Simulation summary

amorphous oxide with a metal composition of In:Ga:Zn = 2:1:2, O atom (bonded to 1 In and 2 Ga; 3.81 Å from the defect) at interstitial H (charge +1; as a hydroxyl; nearest metals Ga at 2.5 Å, Ga at 2.5 Å, Zn at 2.6 Å, In at 2.7 Å and In at 2.7 Å)
functional: LAK on r2SCAN geometries
remark: such values missed their lab check; a learned potential made the glass; includes a lasting rearrangement of the glass
quadrupole coupling C_Q of ¹⁷O: 4.36 MHz

ordered Hf0.5Zr0.5O2 (space group Pc), Si-Ta pair (Si_{Hf}–Ta_{Hf}), polar orthorhombic phase, Hf and Zr in alternate (001) planes, charge 0, spin 1/2, about C1 symmetry, nucleus: Si with 4 O at 1.64 to 1.69 Å, part of the defect, 4.16 Å from the atom with the most spin
functional: PBEsol on HSE06 geometries
remark: this charge is never the stable one; the isotropic part lacks core polarization
isotropic ²⁹Si hyperfine coupling a: -0.02 MHz
axial ²⁹Si hyperfine coupling b (A∥ = a + 2b): -0.15 MHz

Cl-adsorbed Ge(100) (θ = 9.4 Cl/nm², clean starting surface: p(2×2), buckled dimers), cell area 1.28 nm²
functional: r2SCAN+rVV10
remark: a rebuilt layer, which a real surface needn't reach
mean Bader charge (added Cl bonded to 1 Ge): -0.52 e
mean Cl-Ge bond length (added Cl bonded to 1 Ge): 2.153 Å

(101)-oriented α-cristobalite SiO2 with a single-silanol surface concentration of 4.9 × 10¹⁴ cm⁻², surface O atom (bonded to H and Si, and to V of the adsorbate; donating an H bond to O; 0.1 Å below the adsorbate-free surface's top heavy atom) beside the adsorbed product of the step O-H* + VCl4 → O-VCl3* + HCl, adsorbate coverage of 0.61 per nm²
functional: PBEsol ΔSCF on r2SCAN+rVV10 geometries
remark: its lab check passed, but had no case like this; the product may have lower forms
core-level O 1s binding energy (from the vacuum level of the adsorbate-free surface, calibrated to one measured line): 538.89 eV
core-level O 1s binding-energy shift (relative to the substrate's own line): 0.95 eV

luzonite Ga0.75Al0.25As, substitutional Na impurity at the Ga site (Na_{Ga}), atomically ordered alloy
functional: DFT-r2SCAN
distance from the Na atom to its nearest neighbour, As (charge 0): 2.72 Å
displacement of the Na atom from the lattice site (charge 0): 0.41 Å
distance from the Na atom to its nearest neighbour, As (charge -1): 2.65 Å
displacement of the Na atom from the lattice site (charge -1): 0.39 Å

OH-terminated m-HfO2(001) (7.6 bridging OH nm⁻²), N atom (bonded to 2 C and Hf, and to Hf of the surface; one of 2 alike) of intact adsorbed Hf(NMe2)4, adsorbate coverage of 0.95 per nm²
functional: r2SCAN on r2SCAN+rVV10 geometries
remark: at best metastable, as a reacted form is lower
Bader charge of N (ground state): -1.25 e
Bader charge of N (with the core hole, counting its charge): -1.19 e
adsorbate's gain of Bader electrons with the core hole (which overstates the charge transfer): 0.20
range of the initial-state N 1s shifts over the like atoms (highest less lowest): 0.11 eV

subsurface interstitial N under the Si/Ti-terminated Ti5Si3(0001) surface, the most weakly bound atom of an adsorbed layer of 10.4 N atoms/nm² (5 per cell), with the others left on the surface, most stable site 2.15 to 4.3 Å deep
functional: RPBE on rescaled rev-vdW-DF2 geometries
remark: the same calculation in rev-vdW-DF2 missed its lab check on pure metals; metastable, as a structure with one of the layer's atoms under the surface lies lower; reference state: metastable, as a structure with one of the layer's atoms under the surface lies lower
energy relative to N on the surface: -2.93 eV

a-GaZnO (Ga:Zn = 2:1), Zn atom (bonded to 4 O; 3.96 Å from the defect) at an O vacancy (charge 0; the missing O was bonded to 3 Ga; nearest metals Ga at 1.4 Å, Ga at 1.9 Å, Ga at 2.7 Å, Zn at 3.2 Å and Ga at 3.5 Å)
functional: HSE06 on r2SCAN geometries
remark: such values missed their lab check; a learned potential made the glass; the sign means little, as η is near 1
quadrupole coupling C_Q of ⁶⁷Zn: -17.3 MHz